DFT results

A Ga atom (in C2H6GaO3; bonded to O and C, and to 2 O of the surface) of the adsorbed product of the step O-GaMe2* + O3 → O-GaMe(OOOMe)* (earlier: GaMe3 binds at O-H and loses Me as CH4) on hydroxylated β-Ga2O3(010), with 5.8 terminal OH and 5.8 bridging OH per nm² (coverage 0.73 per nm²) was studied in r²SCAN ΔSCF on r²SCAN+rVV10 geometries (remark: not checked against measurements; the product may have lower forms), where its XPS shift ΔEB of Ga 2p3/2 relative to Ga with 3 C neighbours in trimethylgallium vapour equals -0.19 eV, its initial-state effect on the Ga 2p3/2 CLBE shift, referenced to Ga bonded to 3 C in GaMe3 vapor equals 0.62 eV and its screening contribution to the Ga 2p3/2 binding-energy shift relative to gas-phase TMGa (Ga bonded to 3 C) equals -0.81 eV.
A surface Ga atom (bonded to 3 As, and to O of the adsorbate; 0.4 Å below the adsorbate-free surface's top heavy atom; one of 3 alike) beside reacted N2O (split into N2 (with no bond to the surface) and O (on Ga)) on bare GaAs (110) substrate (coverage 0.74 per nm²) was studied in r²SCAN ΔSCF on r²SCAN+rVV10 geometries (remark: its lab check passed, but had no case like this; other products may be lower), where its Ga 2p3/2 chemical shift referenced to the substrate's own Ga 2p3/2 line equals 0.02 eV, its Ga 2p3/2 BE shift from the substrate line (initial-state part only) equals -0.34 eV and its final-state (screening) contribution to the Ga 2p3/2 binding energy shift from the substrate line equals 0.36 eV.